{"formula": "NbAu2Co", "sg": "P4/mmm", "case": "on the lattice of NbIr2Co", "xc": "r2SCAN", "magnetic moment [μB per atom]": 0.53}
{"formula": "orthorhombic CoC4N2H4F2", "sg": "Cmmm, orthorhombic", "xc": "HSE06", "remark": "not the ground state", "magnetic moment [μB per atom]": 0.23}
{"formula": "orthorhombic Ca3ZnO4", "sg": "Amm2, orthorhombic", "xc": "evGW0@r2SCAN", "absorption edge at α = 10 μm⁻¹ [eV]": 5.204, "R at 589 nm [%]": 7.349, "n(589 nm)": 1.744, "extinction coefficient at 589 nm": 0.000, "n(193 nm)": 1.895, "extinction coefficient at 193 nm": 0.269}
{"formula": "YLuTa2N4O2", "sg": "Fmm2", "xc": "r2SCAN", "mean atomic volume [Å^3/atom]": 12.2}